Calculated properties

compound & space group & case & functional & partial atomic volume of a single added Li atom [Å3] & ΔM$_{tot}$ of the cell on adding one Li atom [μB] \\
\hline
Y2(CN2)3 & C2/m & interstitial Li & r2SCAN meta-GGA & 2.6 & 0.00 \\
Sn$_2$Mg$_2$As$_3$P & No. 5 & Li interstitial defect & r²SCAN+rVV10 & 17.1 & 0.00 \\
zinc-blende Ge$_{0.5}$Si$_{0.5}$ & No. 216 & Li interstitial defect & r2SCAN meta-GGA & 4.6 & 0.00 \\
alpha-niobium(IV) oxide & - & Li interstitial defect & r2SCAN meta-GGA & 3.7 & 0.00 \\
IrScO$_4$ & No. 14 & Li interstitial defect & r2SCAN meta-GGA & 4.1 & 0.99 \\
MgGa2GeN4 & I-42m & interstitial Li & r2SCAN meta-GGA & 11.2 & 0.00 \\
Zn$_2$Ba$_2$P$_3$ & No. 12 & Li interstitial defect & r²SCAN+rVV10 & 2.3 & 0.00 \\
ZnIn2GeN4 & I-42m & interstitial Li & r2SCAN meta-GGA & 9.6 & 0.00 \\